Computed values

| Compound | Space group | Case | Method | Average distance from Ge to its 4 nearest neighbors [Å] | Average distance from Si to its 4 nearest neighbors [Å] |
|---|---|---|---|---|---|
| GeSi | P2$_{1}$ | superlattice, 4/4 stacking | HSE06 | 2.460 | 2.397 |